Compound; Space group; Method; Remark; Mixing energy relative to Li₇Ag₂N₃ and Li₇Au₂N₃ in the R-3m structure [meV per atom]
Li7AgAuN3; R3m; DFT-r2SCAN; doubtful: it includes the strain energy of another functional's geometry; -2.806